Simulation summary

TiPtAu2 in Cmcm; DFT-LDA (remark: doubtful: it includes the strain energy of another functional's geometry); formation energy -0.45 eV per atom